First-principles data

DFT-PBEsol run on Co4 Fe1 Pd4 Pt1 in Pmm2 finished: net magnetic moment = 1.21 μB per atom
MACE-MPA-0 (machine-learned potential) run on C1 Si1 in P3m1, W_Si (site 1 of 5), 1 in 20 finished: substitution energy = 3.34 eV
HISS run on Ca1 In2 Pd4, (100)-oriented film, about 8 Å thick (on the ordered crystal's own axes), with Ga for the outermost In (remark: doubtful) finished: density of states within about 0.2 eV of the Fermi level = 0.359 states/eV per atom
DFT-r2SCAN run on Cl9 Cs5 Nb2 S4 in Immm, Te_Cl (site 2 of 3), 1 in 18 finished: calculated widest gap near the Fermi level = 1.031 eV, calculated gap between filled and empty levels = 0.665 eV
DFT-PBEsol run on Ir1 Sr1 Zn2 in R-3m, (11-20) surface plane, 6.4 Å film (remark: doubtful: the cell's symmetry or starting geometry may have kept it from a lower structure) finished: work function = 3.69 eV
DFT-r2SCAN run on N2 O6 Zn1 in Pa-3, V_Zn^0, 36-atom cell finished: calculated widest gap near the Fermi level = 3.630 eV, calculated gap between filled and empty levels = 0.000 eV
DFT-PBEsol run on Ge4 Hf1 Ir3 in Pm finished: density of states within about 0.4 eV of the Fermi level = 0.448 states/eV per atom
MACE-MPA-0 (machine-learned potential) run on PbSn4S5 in I4 finished: formation energy = -0.43 eV per atom
DFT-r2SCAN run on ordered In0.25Ga0.75P0.75Sb0.25 in Pm, Ga_In^0, 32-atom cell, from the pure elements finished: formation energy = -0.39 eV
DFT-HSE06 run on C1 Hf2 In1 in R3m, Ti_Hf (site 1 of 2), 1 in 14 (remark: doubtful: it includes the strain energy of another functional's geometry) finished: substitution energy = 0.15 eV
DFT-PBEsol run on Cu1 Ge2 Ir1 La1 in I-4m2, (100) surface plane, 4.2 Å film finished: density of states within about 0.2 eV of the Fermi level = 0.656 states/eV per atom
r2SCAN-L run on Ag2 Cu7 in Immm (remark: doubtful: it includes the strain energy of another functional's geometry) finished: formation energy = 0.06 eV per atom
DFT-r2SCAN run on Co8 Fe2 Mn1 Ni1 in Cmm2 finished: density of states within about 0.4 eV of the Fermi level = 0.820 states/eV per atom, spin polarisation near the Fermi level = -64.36 %, largest spin moment on one atom = 3.223 μB
HSE03 run on Sc2 Se3 in P2_1/m finished: calculated band gap = 1.70 eV [experiment: Sc2 Se3 (Fddd): band gap 2.13 eV]
DFT-r2SCAN run on As2 W1 in C2/m finished: shortest distance between two atoms = 2.433 Å
DFT-r2SCAN run on Ga1 Ru4 Zr3 in R-3m, Ga_Ru^0 (14-fold site), 32-atom cell, from the pure elements finished: formation energy = 0.47 eV